r2SCAN run on W2GeSn3 (space group Cm) finished: shortest distance from Ge to its first shell of neighbours = 2.728 Å, longest distance from Ge to its first shell of neighbours = 2.992 Å